Simulation summary

SiO2 on Si0.75Ge0.25(110) coherently strained to Si, Si dangling bond (backed by three Si, a centre of the Pb family) with P in place of the Si near the interface, located in Si0.75Ge0.25, interface 1 at a distance of 1.0 Å
functional: r²SCAN
remark: one site in one model; shallow levels aren't counted
defect charge q stable over the whole Si0.75Ge0.25 bandgap: 0.00 e

P_Si near the interface of HfO2/SiO2 on Si0.75Ge0.25(001) strained to Si, 7.3 Å inside Si0.75Ge0.25 from interface 1, the top Si0.75Ge0.25 (001) surface capped by SiO2
functional: TASK
remark: one site in one model; shallow levels aren't counted
defect charge q stable over the whole Si0.75Ge0.25 bandgap: 1 e

Si vacancy with added 4 H near the interface of pseudomorphic Si0.75Ge0.25 on Si(001), located in Si0.75Ge0.25, interface 1 at a distance of 3.4 Å
functional: r²SCAN
remark: one site in one model; shallow levels aren't counted
defect charge q stable over the whole Si0.75Ge0.25 bandgap: 0.00 e